* ThAu2In, (110) film, about 12 Å thick: HSE06 calculated energy band gap 0.00 eV
* WMoSSe3 [P21/m], sheet, 2 layers: rVV10 CBM depth below vacuum 3.91 eV